Simulation summary

When monoclinic ordered MgSi0.5Ge0.5O3 (Cm, no. 8) is calculated with GGA-PBE, the ΔE_mix vs. C2/m MgSiO3 and C2/m MgGeO3 is 12.27 meV per atom.